DFT results

Cu₂CdSiSe₂Te₂ (space group C2, no. 5) by HISS+SOC => mean electron mass 0.15 electron masses
BaGe₂Te₃ (space group P3̄m1, no. 164) by r²SCAN => mean electron mass 0.20 electron masses
Ag2LiRhH6 (space group Fm-3m) by vdW-DF3-opt1 => mean electron mass 0.78 electron masses
SrAuSF (space group P4/nmm) by optB88-vdW => mean electron mass 0.28 electron masses
BiSbTe₂Br₂ (space group Pm, no. 6) by r²SCAN+D3(BJ) => mean electron mass 0.20 electron masses
CaCu₂SiSe₄ (space group I4̄2m, no. 121) by optB88-vdW => mean electron mass 0.16 electron masses
CaCdF2Cl2 (space group P2/m) by rVV10 => mean electron mass 0.46 electron masses
Al6PAs3Sb2 (space group P-4m2) by PBEsol => mean electron mass 0.19 electron masses
Sr2ZnNBi (space group P21/m) by r²SCAN (remark: doubtful) => mean electron mass 0.64 electron masses
In₂GaAl₂N₅ (indium gallium aluminum nitride) (space group R3m, no. 160) by PBEsol => mean electron mass 0.13 electron masses
InAl4As2Sb3 (space group Cm) by LMBJ (remark: doubtful) => mean electron mass 0.28 electron masses
Ra₃SrSe₄ (radium strontium selenide) (space group Cmmm, no. 65) by r²SCAN (remark: doubtful) => mean electron mass 0.44 electron masses
Ca₂AsN₃ (space group Cmc2₁, no. 36) by PBEsol (remark: doubtful) => mean electron mass 0.93 electron masses
CsZnTlF₄ (cesium zinc thallium fluoride) (space group I4mm, no. 107) by PBEsol => mean electron mass 0.58 electron masses
RaSe₂ (radium selenide) (space group C2/c, no. 15) by LAK (remark: doubtful) => mean electron mass 0.33 electron masses
BaSr2Al3Sn3H3 (space group R3) by PBEsol => mean electron mass 0.32 electron masses